First-principles data

non-SCC DFTB (tight binding) gives 15R-SiC (-1.6% strain applied along the [11-20] axis) a frequency of the lowest Γ-point optical mode (negative values denote imaginary frequencies) of 173.2 cm^-1.
HSE06 predicts that tetragonal Ba2Sr2Ag [P4/mmm, no. 123] has a DOS within ~0.2 eV of E_F of 0.940 states/eV per atom.